* orthorhombic CaBi2O4 (space group Imma), Si(Bi) defect (4-fold site), 1/8 substitution: PBE computed widest gap near the Fermi level 1.691 eV, computed gap between filled and empty levels 0.000 eV